Calculated properties

Calculations on MoP (P3m1) with PBE yield a unit-cell parameter a of 3.241 Å and a length of lattice vector c of 3.195 Å. Experimentally, Co (Fm-3m) has a mean surface energy of 1.95 J/m² (solid at melting point). Calculations on the (111) surface of Co (Fm-3m) (10.0 Å film) with RPBE (remark: doubtful: it includes the strain energy of another functional's geometry) yield a surface formation energy of 2.26 J/m^2. Calculations on Ge<sub>Sn</sub> (site 2 of 5) in NaSn<sub>2</sub> (C2/m) (1 out of 16) with LDA (remark: doubtful: it includes the strain energy of another functional's geometry) yield a ΔE<sub>sub</sub> of 0.22 eV. Calculations on the (11-20) surface of LaAuO2 (R-3m) (5.8 Å film) with PBE (remark: doubtful) yield a smallest interatomic separation of 2.000 Å.